Calculated properties

Within PBEsol, SnPb5Ge6Si8 [Pm] (remark: doubtful: it includes the strain energy of another functional's geometry) is found to have a mixing energy relative to Sn3Ge3Si4 and Pb3Ge3Si4 in the Cm structure of 0.306 meV atom⁻¹.